First-principles data

r²SCAN+rVV10 run on Zn₃O₅C [P2₁] finished: volume = 10 Å³ per atom
r²SCAN+rVV10 run on InCdNaSb₂ [P2/m] finished: volume = 29 Å³ per atom